Simulation summary

Heusler Co2ScSn, (001) biaxial strain, ε_∥ = +3%, ε_⊥ = 0 by HSE06 (remark: doubtful) → lowest ω_opt(Γ) (< 0 if imaginary) 135.9 cm⁻¹